HBr on AlN(10-10) with full OH coverage of the top Al atoms and full H coverage of the top N atoms (one per atom), coverage 1.08 per nm², reacted: split into Br (unbound) and H (on O), 1 Br-H bond opened; HSE06-D3//r²SCAN+rVV10 (remark: not checked against measurements; the surface is metastable, as it has a lower form; other products may be lower); adsorption energy of the reacted state relative to the gas-phase molecule (negative if exothermic): -1.00 eV
O2 adsorbed on H-terminated Ge(110), with one H on each top Ge atom, coverage 0.74 per nm², reacted: split into OH (with H from the surface, on Ge) and O (on Ge), 1 O-O bond opened; r²SCAN+rVV10 (remark: not checked against measurements; other products may be lower); adsorption energy of the reacted state relative to the gas-phase molecule (negative if exothermic): -3.14 eV
hexafluoroacetylacetone (enol) adsorbed on Si(100)-(2×1), with one NH2 and one H on each dimer, and every NH2 on the same side of the row, coverage 0.85 per nm², reacted: 1 of its O on 1 Si, 1 of its C on 1 Si, inserted into a surface bond, and in the surface 1 Si-Si bond opened; ωB97M-V//r²SCAN+rVV10 (remark: not checked against measurements; other products may be lower); adsorption energy of the reacted state relative to the gas-phase molecule (negative if exothermic): -2.00 eV
SiMe3(NHSiMe3) adsorbed on bare β-Si3N4(0001), coverage 0.67 per nm², reacted: split into Si2C5H16N (on N and Si) and CH3 (on Si), 1 Si-C bond opened; HSE06-D3//r²SCAN+rVV10 (remark: not checked against measurements; the surface is metastable, as it has a lower form; other products may be lower); adsorption energy of the reacted state relative to the gas-phase molecule (negative if exothermic): -5.90 eV
XeF2 adsorbed on bare monoclinic HfO2(001), coverage 0.95 per nm², reacted: split into Xe (on Hf) and 2 × F (on Hf), 2 Xe-F bonds opened; rev-vdW-DF2//r²SCAN+rVV10 (remark: not checked against measurements; the surface is metastable, as it has a lower form; other products may be lower); adsorption energy of the reacted state relative to the gas-phase molecule (negative if exothermic): -3.96 eV
SiMe3Cl adsorbed on hydroxylated α-Al2O3(0001), with 5.1 terminal OH and 5.1 bridging OH per nm², coverage 0.73 per nm², reacted: split into SiC3H9 (on O) and Cl (on Al), 1 Si-Cl bond opened; ωB97M-V//r²SCAN+rVV10 (remark: not checked against measurements; other products may be lower); adsorption energy of the reacted state relative to the gas-phase molecule (negative if exothermic): -1.57 eV
HCOOH adsorbed on hydroxylated bixbyite In2O3(111) with 3.4 × 10¹⁴ bridging OH per cm², coverage 0.56 per nm², reacted: split into CHO2 (on In) and H (on O), 1 O-H bond opened; RPBE-D3//r²SCAN+rVV10 (remark: not checked against measurements; other products may be lower); adsorption energy of the reacted state relative to the gas-phase molecule (negative if exothermic): -1.16 eV
SiHMe3 adsorbed on fluorinated rutile TiO2(110), with 5.2 terminal F and 5.2 bridging F per nm², coverage 0.87 per nm², reacted: split into SiC2H6F2 (with F2 from the surface, unbound) and CH4 (unbound), 1 Si-H and 1 Si-C bonds opened and 1 C-H bond formed; RPBE-D3//r²SCAN+rVV10 (remark: not checked against measurements; electrons probably enter the slab's conduction band, so it's sensitive to the cell and method; depends on the slab's thickness; the surface is metastable, as it has a lower form; other products may be lower); adsorption energy of the reacted state relative to the gas-phase molecule (negative if exothermic): -3.31 eV
N adatom on a bare IrO2(110) slab, coverage 0.83 per nm², reacted: NO (with O from the surface, on Ir); r²SCAN+rVV10 (remark: this method missed its lab check; the thin slab distorts; other products may be lower); adsorption energy of the reacted state relative to the gas-phase molecule (negative if exothermic): -4.33 eV